DFT results

Task: estimate the PET-OMAD-S+D3(BJ) (machine-learned potential) result for monoclinic InAlPSb (Pm).
Answer: V/N 26.1 Å³ per atom

Task: estimate the EAM (force field) result for orthorhombic CoAg2Cu (Pmm2) (-1.5% (001) biaxial strain).
Answer: V/N 14.4 Å³ per atom

Task: estimate the MACE-MPA-0 (machine-learned potential) result for tetragonal LaFe2P2 (I4/mmm) (+1.6% (001) biaxial strain).
Answer: V/N 15.7 Å³ per atom

Q: What does DFT (PBEsol) give for cubic Eu2PtAu (Fm-3m) (+2.4% (001) biaxial strain)?
A: The V/N is 23.3 Å³ per atom.